Calculated properties

monoclinic TiSi2O6 (C2, #5), -1% isotropic strain within the (100) plane by PBEsol -> lowest q = 0 optical phonon frequency ν_opt (minus sign if imaginary) 77.60 cm-1, one-third of the trace of the high-frequency dielectric tensor 2.918, long-wavelength refractive index n∞ averaged over polarisation directions 1.708
trigonal RuCo2Si6 (P-3m1, #164) by r2SCAN -> lowest q = 0 optical phonon frequency ν_opt (minus sign if imaginary) 109.0 cm-1
CdAl2Se4 (Fd-3m) by PET-OMAD-S (machine-learned potential) -> lowest q = 0 optical phonon frequency ν_opt (minus sign if imaginary) 70.27 cm-1
tetragonal Ga4PBiSb2 (I-4, #82) by PET-OMat-S (machine-learned potential) -> lowest q = 0 optical phonon frequency ν_opt (minus sign if imaginary) 49.62 cm-1